- amorphous InGaZnO<sub>4</sub> quenched at 3 K/ps, O atom (bonded to 1 In, 1 Ga and 2 Zn; 3.14 Å from the defect) at an O vacancy holding two H (charge +2; as one H on metal and a hydroxyl; the missing O was bonded to 2 In, 1 Ga and 1 Zn; nearest metals Ga at 1.9 Å, Zn at 2.1 Å, In at 2.3 Å, In at 2.5 Å and Zn at 3.3 Å): r2SCAN meta-GGA (remark: not checked against measurements; a learned potential made the glass; without the cell's charged background, about 0.2 eV higher per unit of positive charge; with the core hole its sign may differ) ΔE<sub>B</sub>(O 1s, initial state) with respect to the pristine-film O average 0.46 eV, initial-state O 1s core-level binding energy shift relative to the same atom in the defect-free structure 0.47 eV